Compound & Symmetry & Case & Theory & Remark & Result \\
\hline
Ta5VRhNi & Pmm2 & - & DFT (r2SCAN) & - & computed band gap 0.00 eV \\
MgCdZn2Te4 & P3m1 & (11-20) surface, 6.6 Å film & hybrid DFT (HSE06) & - & ionization potential 6.08 eV \\
orthorhombic Pt$_{2}$GeSi & Pmc2$_{1}$, orthorhombic & - & r2SCAN+SOC & - & computed band gap 0.00 eV \\
Y3Co2 & - & (0001) film, about 12 Å thick, with La for the outermost Y & DFT-PBEsol & - & work function 2.26 eV \\
cubic Co$_{6}$NbTi & Fm$\bar{3}$m, cubic & - & TM & - & density of states within about 0.4 eV of the Fermi level 1.057 states/eV per atom \\
trigonal La$_{3}$Te$_{2}$S & P$\bar{3}$m1, trigonal & neutral La vacancy (next to 6 Te), simulation box of 24 atoms & vdW-DF-C09 & - & density of states within about 0.4 eV of the Fermi level 0.531 states/eV per atom \\
monoclinic AgCu$_{3}$Sb$_{4}$ & Cm, monoclinic & - & r2SCAN-L & doubtful: it includes the strain energy of another functional's geometry & formation energy 0.20 eV/atom \\
triclinic CsPH & P1, triclinic & substitutional Rb on the Cs site (10-fold site), 1 out of 12 & DFT-PBEsol & - & computed widest gap near the Fermi level 1.895 eV; computed gap between filled and empty levels 1.895 eV \\
monoclinic NiCuPt$_{3}$Fe$_{4}$ & Cm, monoclinic & - & PET-OMat-S (machine-learned potential) & - & transverse speed of sound in a polycrystal 2.325 km/s; elastic Debye temperature 327.3 K \\
tetragonal Cu$_{3}$RhMg$_{4}$ & P4/mmm, tetragonal & neutral H at an interstitial site, simulation box of 32 atoms & WC & - & density of states within about 0.4 eV of the Fermi level 0.374 states/eV per atom \\
orthorhombic BaTiO$_{3}$ (barium metatitanate) & C222$_{1}$, orthorhombic & substitutional H on the O site (site 5 of 5), 1 out of 18 & DFT-PBEsol & doubtful: the moment doesn't fit the electron count, so bands are partly filled on this k-mesh & net spin moment of the cell 0.564 μB; largest spin moment on one atom 0.213 μB \\
Ti3HfCN3 & Pm-3m & neutral N vacancy, 32-atom cell, from the pure elements & BEEF-vdW & doubtful: it includes the strain energy of another functional's geometry & formation energy 2.82 eV \\
Ga$_{2}$Cs$_{2}$As$_{2}$O & - & (110)-oriented slab, about 8 Å thick, orientation given in the ordered crystal's axes, with rubidium in place of the outermost cesium & DFT (r2SCAN) & - & computed smallest direct gap 1.667 eV \\
monoclinic Ge$_{2}$STe & P2$_{1}$/m, monoclinic & (100) surface, 11.5 Å thin film & LAK & - & electron affinity 3.39 eV \\
tetragonal MnZnAsO & P4mm, tetragonal & neutral O vacancy, 32-atom supercell, referenced to the pure elements & DFT (r2SCAN) & - & formation energy 3.55 eV \\
rhombohedral Sn$_{6}$InCuAu$_{4}$ & R3, rhombohedral & - & hybrid DFT (HSE06) & - & density of states within about 0.4 eV of the Fermi level 0.340 states/eV per atom \\
monoclinic Ag$_{2}$La$_{2}$O$_{5}$ & C2/m, monoclinic & (100) surface, 6.1 Å thin film & AM05 & - & surface energy 0.62 J/m2 \\
orthorhombic calcium difluoride & - & substitutional W on the Ca site, 1 out of 8 & DFT (r2SCAN) & - & lattice constant a 5.984 Å; lattice constant b 3.568 Å; lattice constant c 7.127 Å; mean distance from the doped site to its 7 nearest neighbours 2.365 Å; change in volume per atom 2.722 % \\
Cu6MnWSe8 & P-4m2 & neutral Se interstitial, 32-atom cell, from the pure elements & hybrid DFT (HSE06) & doubtful: it includes the strain energy of another functional's geometry & formation energy 1.13 eV \\
hexagonal GaHf$_{3}$N$_{2}$ & P6$_{3}$/mmc, hexagonal & substitutional P on the N site, 1 out of 16 & DFT-PBEsol & - & density of states within about 0.4 eV of the Fermi level 0.381 states/eV per atom \\
tetragonal MgLiBN$_{2}$ & I$\bar{4}$m2, tetragonal & (100) surface, 15.1 Å thin film & hybrid DFT (HSE06) & - & ionization potential 5.52 eV \\
tetragonal AuRb$_{3}$I$_{2}$ & I4/mmm, tetragonal & (100) surface, 10.2 Å thin film & hybrid DFT (HSE06) & - & mean distance to the nearest neighbour 3.565 Å; distance between the film's outermost nuclei 7.953 Å; shortest distance between two atoms 3.490 Å \\
trigonal Sn$_{2}$AlBa$_{3}$O$_{9}$ & P$\bar{3}$m1, trigonal & - & HSE03+SOC & - & density of states within about 0.4 eV of the Fermi level 0.555 states/eV per atom \\
B2 CuPd & - & substitutional Pt on the Pd site, 1 out of 16 & DFT-PBEsol & - & lattice constant a 2.963 Å; mean distance from the doped site to its 8 nearest neighbours 2.567 Å; change in volume per atom 0.089 % \\
tetragonal NiMg$_{5}$ & P4/mmm, tetragonal & (101) surface, 9.0 Å thin film & HISS & doubtful: it includes the strain energy of another functional's geometry & surface energy 0.86 J/m2 \\
orthorhombic AlIrLa & Pnma, orthorhombic & (010) surface, 4.2 Å thin film & PET-OMAD-S (machine-learned potential) & - & surface energy 1.05 J/m2 \\
HgZnO2 & I-42d & Ag substituting for Hg, 1 in 8 & BEEF-vdW & - & net spin moment of the cell 1 μB; largest spin moment on one atom 0.245 μB \\
orthorhombic ZnCu$_{5}$Sc$_{6}$ & Cmmm, orthorhombic & substitutional Hf on the Sc site (next to 7 Cu, 6 Sc and 1 Zn), 1 out of 18 & DFT (r2SCAN) & - & density of states within about 0.4 eV of the Fermi level 0.724 states/eV per atom \\
tetragonal Mo$_{5}$W$_{4}$Zr & P4/mmm, tetragonal & (110) surface, 8.9 Å thin film & hybrid DFT (HSE06) & - & work function 4.65 eV \\
orthorhombic SnHgCdSiP$_{4}$ & Ama2, orthorhombic & - & PET-MAD-S 1.6 (machine-learned potential) & - & transverse speed of sound in a polycrystal 2.458 km/s; elastic Debye temperature 285.9 K \\
tetragonal Pd$_{6}$CoMn & P4/mmm, tetragonal & neutral Pd vacancy (next to 4 Co and 8 Pd), 32-atom supercell, referenced to the pure elements & hybrid DFT (HSE06) & doubtful: it includes the strain energy of another functional's geometry & formation energy 1.44 eV \\
trigonal Bi$_{2}$CuPt & P$\bar{3}$m1, trigonal & - & DFT-PBEsol & - & computed band gap 0.00 eV \\